First-principles data

| compound | symmetry | case | method | remark | result |
|---|---|---|---|---|---|
| Al–acac bond scission (Al(acac)I2* → AlI₂* + acac*) over Al/Co-terminated CoAl(110) | - | acac: acetylacetonate | harmonic transition-state theory on r²SCAN+rVV10//rev-vdW-DF2 | the same calculation in rev-vdW-DF2 missed its lab check on barriers; the program warned about an electronic state; the barrier may be far too high, as the path may not begin at the reactant's lowest pose; the slab's lower magnetic state isn't used | log10 of the reactive sticking coefficient at 300 °C 0.0 |
| isolated Mn⁰–La⁰ atom pair | - | lowest electronic state found, spin-unrestricted | scalar-relativistic r²SCAN | - | expectation value of the total spin-squared operator S² at r = 0.3 Å 2.01; expectation value of the total spin-squared operator S² at r = 0.35 Å 2.00; expectation value of the total spin-squared operator S² at r = 0.4 Å 1.00; expectation value of the total spin-squared operator S² at r = 0.45 Å 1.00; expectation value of the total spin-squared operator S² at r = 0.5 Å 2.01; expectation value of the total spin-squared operator S² at r = 0.6 Å 2.01 |
| β-Si₃N₄ | P6₃/m | pair made of a boron substitutional on silicon and hydrogen at an interstitial site, charge -1, spin 1/2, about C1 symmetry, nucleus: Si with 4 N at 1.73 to 1.74 Å, 2.79 Å from the atom with the most spin | HSE06 | this charge is never the stable one; the isotropic part lacks core polarization | ²⁹Si isotropic hf coupling (Axx + Ayy + Azz)/3 -2.01 MHz; ²⁹Si anisotropic hyperfine parameter b (with A∥ = a + 2b) -0.49 MHz |
| zinc-blende SiGe | - | pair made of the silicon vacancy and hydrogen at an interstitial site, an ordered alloy, charge -1, spin 1, about C3v symmetry, nucleus: Si with 4 Ge at 2.40 Å, 2.4 Å from the atom with the most spin, mean of 3 alike | HSE06 | the isotropic part lacks core polarization | weakest principal silicon-29 hyperfine coupling -0.37 MHz; middle principal silicon-29 HFC value by magnitude 0.52 MHz; largest-magnitude principal value of the ²⁹Si hyperfine tensor -3.04 MHz |